Formula  Symmetry  System  Theory  Remark  Result
PtHfSr2O6  No. 225  at 10 GPa  DFT (r2SCAN)  doubtful: two programs disagree under PBEsol  refractive index at 193 nm 2.390; extinction coefficient at 193 nm 1.093
Pd5MoSi4  No. 123  -  DFT (r2SCAN)  -  lowest optical phonon at the zone centre (negative if imaginary) 32.04 cm⁻¹
TiMg2SiN4  No. 26  -  DFT (r2SCAN)  -  volume 11.4 Å³ per atom
MnCd6Te7  No. 160  -  DFT (r2SCAN)  -  largest spin moment on one atom 4.446 μB
Al10MgO16  No. 160  +0.8% uniaxial strain along [1-100]  hybrid DFT (HSE06)  -  theoretical band gap 6.54 eV
In5AsSb4  No. 166  -  TM  -  density of states within about 0.2 eV of the Fermi level 0.630 states/eV per atom
YC  Cmcm  -  optB88-vdW  -  formation energy -0.09 eV per atom
InV2Hf  No. 123  -  AM05  not the ground state; doubtful  density of states within about 0.2 eV of the Fermi level 1.432 states/eV per atom; mean Fermi velocity 1.973 10⁵ m/s